HSE predicts that a two-dimensional crystal of Al₄TeSeS₂ (remark: doubtful) has an E_vac − E_CBM of 3.6 eV.